Calculations on Mo(PF₃)₆ adsorbed on H-precovered Mo(110) with 4.6 H atoms per nm² (1.75 nm² of surface per periodic cell) with rev-vdW-DF2 (remark: a ligand is bound by another atom than usual) yield a shortest bond from adsorbate P to surface Mo of 2.30 Å, a longest Mo-P bond length within the adsorbate of 2.38 Å, a longest F-P bond length within the adsorbate of 1.68 Å and a Mo-F bond length within the adsorbate of 2.40 Å.